DFT results

wurtzite AlAs (space group P63mc), neutral H interstitial, 36-atom cell by HSEsol -> computed largest energy gap near the Fermi level 2.034 eV, computed electronic gap between occupied and empty levels 0.082 eV, cell spin magnetic moment 1 Bohr magnetons, maximum atom-resolved spin moment 0.065 Bohr magnetons [observed: undoped AlAs (F-43m): band gap = 2.16 eV (approximate)]
hexagonal TiTaSi2(11-20) surface (space group P-6m2), 4.4 Å thick film by MS2 -> density of states N(E) averaged over approximately E_F ± 0.2 eV 0.812 states/eV per atom
rhombohedral ordered AlP0.75As0.25 (space group R3m), Se-for-P substitution (site 2 of 3), substitution level 1/12 by PBE+D4 (remark: doubtful: it includes the strain energy of another functional's geometry) -> substitution energy E_sub 0.7 eV
ZnAsS (space group Pnma), (010) surface, 7.4 Å film by LDA -> valence band maximum below the vacuum level 4.8 eV